[HSE06] monoclinic Ag1 Cu1 Ga2 S2 Te2 [C2]: theoretical lowest direct bandgap = 1.39 eV
[r²SCAN] orthorhombic Ba1 Cr2 O4 [Pmmn]: E_f = -2.65 eV/atom
[r²SCAN] monoclinic Ag1 Ga1 Mg1 Te3 (101) [Cc]: γ_surf = 0.33 J/m²
[r²SCAN] orthorhombic Ga2 O6 Sr3 [Cmce]: cell volume per atom = 15.5 Å³/atom
[r²SCAN] tetragonal Ba1 K1 O6 Ta2 [P4/mmm]: E_f = -3.07 eV/atom
[r²SCAN] tetragonal C4 Nb4 Sc1 (001) [I4/m]: γ_surf = 1.90 J/m²
[r²SCAN] YScO3 [Pnma]: E_f = -3.85 eV/atom
[HSE06] orthorhombic ordered Mg0.5Zn0.5Se [Pmn2_1]: cell volume per atom = 24.7 Å³/atom